{"formula": "TiHf3C4", "sg": "Pm-3m", "case": "neutral C vacancy, C-rich growth conditions", "xc": "r2SCAN", "formation energy [eV]": 0.85}